Computed values

When rhombohedral In₈GaSn₆ [R3̄] is calculated with r2SCAN (remark: doubtful: it relaxed to a cell whose proportions differ from the given one's by over 8%), the density of electronic states g(E) within roughly 0.4 eV on either side of the Fermi level is 0.422 states/eV per atom.
We ran rev-vdW-DF2 on the (101) surface of Ti2VGe2 [P4/mbm] (7.7 Å film) (remark: doubtful: it includes the strain energy of another functional's geometry) and found that its specific surface energy is 2.17 J/m2.
We ran HSE06 on the (11-20) surface of Sc2AsTe [P63/mmc] (9.8 Å film) and found that its calculated electronic band gap is 0.00 eV.
We ran HSE06 on orthorhombic Sc₂PdCuAl₄ [Amm2] and found that its density of electronic states g(E) within roughly 0.2 eV on either side of the Fermi level is 0.228 states/eV per atom.
We ran PBEsol+DMFT on orthorhombic SrV₃O₇ [Pmmn] and found that its maximum dynamically screened moment of a d shell in the paramagnetic state is 1.017 Bohr magnetons and its largest instantaneous d-electron local moment is 1.601 Bohr magnetons.
We ran PBEsol on Sn substituting for In in LaCuIn [P31m] (1 in 9) and found that its substitution energy is -0.40 eV.
When a neutral Ba vacancy (site 2 of 2) in LiBa3Ru2O9 [P-3m1] (30-atom cell, from the pure elements) is calculated with r²SCAN+rVV10, the defect formation energy is 8.23 eV.
When the (11-20) surface of MgIr2Zn6 [R-3m] (10.9 Å film) is calculated with PET-OMat-S (machine-learned potential), the specific surface energy is 0.94 J/m2.
We ran HISS on a (101̄0)-oriented surface of hexagonal Mn₃Cu₄Ge₂ [P6̄2m] (slab thickness = 12.0 Å) and found that its calculated electronic band gap is 0.00 eV.
We ran HSE06 on a (100)-oriented surface of tetragonal LaCuCoP₂ [I4̄m2] (slab thickness = 3.9 Å) and found that its density of electronic states g(E) within roughly 0.2 eV on either side of the Fermi level is 0.234 states/eV per atom.
When a substitutional Ge impurity at the Al site in V₂AlC MAX phase [P6₃/mmc] (1/8 substitution) is calculated with r2SCAN, the cell parameter a is 2.891 angstrom, the c-axis lattice parameter is 13.02 angstrom, the average of the 12 shortest interatomic distances from the doping site is 2.788 angstrom and the ΔV/V (per-atom volumes) is -0.203 %.
We ran r2SCAN on a (110)-oriented surface of tetragonal BaSr₂Zn [P4mm] (slab thickness = 11.4 Å) and found that its average distance from each atom to its closest neighbor is 3.499 angstrom, its film thickness t from the outermost nuclear positions is 8.870 angstrom and its minimum interatomic distance is 3.229 angstrom.
We ran r2SCAN on monoclinic Ag₅Sn [C2/m] and found that its cell parameter a is 5.120 angstrom, its cell parameter along the b axis is 8.873 angstrom, its c-axis lattice parameter is 5.117 angstrom, its mass density is 9.964 g/cm^3, its average distance from each atom to its closest neighbor is 2.945 angstrom and its angle between the a and c axes of the conventional cell is 109.4 °.
When an isolated sheet of monoclinic ZrPtSSe₃ [Pm] (number of layers: 2) is calculated with HSE06+D3, the calculated smallest direct gap is 1.243 eV and the hole conductivity effective mass (directional harmonic mean) is 0.470 mₑ.
We ran OFR2 on a (110)-oriented surface of orthorhombic ZrSnTe₄ [Imma] (slab thickness = 14.0 Å) and found that its calculated electronic band gap is 0.00 eV.
We ran MACE-MPA-0 (machine-learned potential) on a (100)-oriented surface of orthorhombic Co₇Cu [Imm2] (slab thickness = 6.1 Å) and found that its specific surface energy is 2.44 J/m2.
When a neutral Rb vacancy in tetragonal Rb₂AsOF₅ [I4mm] (36-atom supercell, referenced to the pure elements) is calculated with vdW-DF2 (remark: doubtful: it includes the strain energy of another functional's geometry), the defect formation energy is 5.86 eV.
When the (110) surface of Ta4WCr [P4/mmm] (4.5 Å film) is calculated with r2SCAN (remark: doubtful), the density of electronic states g(E) within roughly 0.2 eV on either side of the Fermi level is 1.118 states/eV per atom.
When ScCr2Ga4 [I4/mmm] is calculated with r²SCAN+rVV10 (remark: doubtful: it includes the strain energy of another functional's geometry), the E_form is -0.25 eV/atom.
When BaSr3Ir8Cu2Sb6 [Fmm2] is calculated with PET-OMat-S (machine-learned potential), the isotropic shear modulus μ (Hill approximation) is 37.68 GPa, the Young's modulus (Voigt–Reuss–Hill average) is 101.4 GPa, the maximum zone-centre vibrational frequency of the computational cell is 212.8 cm⁻¹, the energy of mixing ΔE_mix (reference states: Sr₂Ir₄CuSb₃ and Ba₂Ir₄CuSb₃, both in space group P4̄m2) is 1.525 meV atom⁻¹, the ν_H is 0.346 and the polycrystalline longitudinal sound velocity is 3.858 km/s.
When a substitutional Ni impurity at the Zn site in orthorhombic ZnSiN₂ [Pna2₁] (1/8 substitution) is calculated with r²SCAN+rVV10, the substitution energy is 1.52 eV.
We ran rVV10 on a substitutional Sb impurity at the Cr site in tetragonal LaCr₂Si₂C [P4/mmm] (1/8 substitution) (remark: doubtful: it includes the strain energy of another functional's geometry) and found that its substitution energy is 4.22 eV.
When a neutral O vacancy (site 3 of 3) in SrTiVO5 [C2/c] (32-atom cell) is calculated with r2SCAN (remark: doubtful: differences from other cells or methods may come from unequal k-meshes, smearings or other settings), the highest spin magnetic moment among all atomic sites is 1.278 Bohr magnetons.
We ran PBEsol on a substitutional O impurity at the N site (next to 3 Mo and 3 W) in hexagonal WMo₂CrN₄ [P6̄m2] (1/16 substitution) and found that its density of electronic states g(E) within roughly 0.4 eV on either side of the Fermi level is 0.568 states/eV per atom.
When Mn substituting for Nb in NbIr [P4/mmm] (1 in 16) is calculated with PBEsol, the density of electronic states g(E) within roughly 0.4 eV on either side of the Fermi level is 0.771 states/eV per atom.
When rhombohedral LaFe₂Si [R3̄m] is calculated with PET-OMat-S (machine-learned potential), the bulk modulus B is 92 GPa.
When monoclinic FePt₃Ga [C2/c] is calculated with r2SCAN, the minimum interatomic distance is 2.575 angstrom.
We ran HSE06 on rhombohedral BaSiO₃ [R3̄m] and found that its cell parameter a is 5.536 angstrom and its c-axis lattice parameter is 19.93 angstrom.
We ran r²SCAN+D3(BJ)-ATM on trigonal ordered PtSe₁.₆Te₀.₄ [P3̄m1] and found that its density of electronic states g(E) within roughly 0.4 eV on either side of the Fermi level is 0.267 states/eV per atom.
We ran vdW-DF on a (100)-oriented surface of tetragonal Ti₂W₂CN [I4̄m2] (slab thickness = 4.2 Å) (remark: doubtful: it includes the strain energy of another functional's geometry) and found that its specific surface energy is 1.99 J/m2.
We ran r²SCAN+D3(BJ) on the (101) surface of Y5Sc4In4 [I4/m] (4.4 Å film) and found that its electron work function is 2.60 eV.
We ran vdW-DF3-opt2 on VPd [Pnma] and found that its density of electronic states g(E) within roughly 0.4 eV on either side of the Fermi level is 1.294 states/eV per atom.